DFT results

In4Ga3AlN8 [Cmm2], As substituting for N (next to 3 Ga and 1 In), 1 in 16
functional: r2SCAN
lattice parameter a: 6.811 Å
b-axis length: 6.794 Å
lattice parameter c: 9.556 Å
mean distance between the dopant and its 4 nearest neighbours: 2.329 Å
ΔV_atom/V_atom: 4.545 %